* KAsOF₄ [#14]: r²SCAN conduction-band effective mass 0.86 mₑ
* Rb₂MoO₆Se [#62]: r²SCAN conduction-band effective mass 3.30 mₑ
* mullite-type Ga₂Fe₂Bi₂O₉: r2SCAN+U conduction-band effective mass 4.80 mₑ
* Tl₃Ge₂Br₇ [#139]: r2SCAN+rVV10 conduction-band effective mass 0.23 mₑ
* VIn₃Na₃Cl₈ [#166]: r2SCAN+U+rVV10 conduction-band effective mass 0.63 mₑ
* C₄H₁₆Fe₃N₄Se₄ [#15]: r2SCAN+rVV10 conduction-band effective mass 13.00 mₑ
* Ca2LaTaO6 [C2/m]: r²SCAN conduction-band effective mass 0.89 mₑ
* ReFeNa₂O₆ [#148]: r2SCAN+U conduction-band effective mass 1.30 mₑ